Compound	Symmetry	System	Theory	Remark	Result
Si	Fd-3m	Pt on Si's site at the perfect 60° dislocation, Burgers vector 1/2⟨110⟩, line along ⟨110⟩, glide plane (111), core structure: glide set, with a 5/7 ring and its core atoms paired along the line, one defect per 15.4 Å of line	HSE06 on r2SCAN geometries	the same calculation in r2SCAN missed its lab check	binding energy to the dislocation (positive if they attract, charge 0) 1.82 eV
gallium arsenide	F4̄3m	zinc interstitial at the As-core 30-degree Shockley partial, Burgers vector 1/6⟨112⟩, line along ⟨110⟩, glide plane (111), core structure: glide set, with its core atoms paired along the line, one defect per 16.0 Å of line	dielectric-dependent r2SCAN hybrid on r2SCAN geometries	the same calculation in r2SCAN missed its lab check in Si	binding energy to the dislocation (positive if they attract, Fermi level at mid-gap, charge 0 at the core and +2 in the bulk) 2.23 eV